{"formula": "ErAu5", "sg": "F-43m", "xc": "PBEsol+SOC", "theoretical VBM–CBM gap [eV]": 0.00}
{"formula": "La-Ni-Zn compound La2Ni2Zn", "sg": "C2/m", "xc": "DFT-HSE06", "theoretical VBM–CBM gap [eV]": 0.00}
{"formula": "copper tin fluoride (CuSnF6)", "sg": "P-1", "case": "-4.5% uniaxial strain along [010], other dimensions held", "xc": "DFT-HSE06", "theoretical VBM–CBM gap [eV]": 4.25}
{"formula": "Ti-Zr compound Ti3Zr", "sg": "Cmmm", "xc": "DFT-HSE06", "theoretical VBM–CBM gap [eV]": 0.00, "measured": "Ti0.75Zr0.25 (alloy, α (hcp), P63/mmc): band gap = 0 eV (a metal, no gap)"}
{"formula": "Cd2Zn4SeS5", "sg": "P1", "case": "+3% uniaxial strain along [001]", "xc": "DFT-HSE06", "theoretical VBM–CBM gap [eV]": 2.53}
{"formula": "Ta-Pt compound Ta5Pt", "sg": "C2/m", "case": "+0.75% biaxial strain in the (100) plane", "xc": "DFT-HSE06", "theoretical VBM–CBM gap [eV]": 0.00}
{"formula": "potassium lithium oxide (KLiO)", "sg": "F-43m", "case": "on the lattice of LiAgO", "xc": "rSCAN", "theoretical VBM–CBM gap [eV]": 3.78}
{"formula": "CaAgCl3", "sg": "P-31m", "xc": "GW (G0W0 from r²SCAN)", "theoretical VBM–CBM gap [eV]": 5.50}